DFT results

underdense amorphous InGaZnO₄ of density 4.75 g/cm³, In atom (bonded to 5 O at 2.13 to 2.16 Å), defect-free, quenched sample 5; HSE06 on r2SCAN geometries (remark: such values missed their lab check, which had only other elements; a learned potential made the glass); ¹¹⁵In NMR quadrupolar coupling parameter C_Q: 229 MHz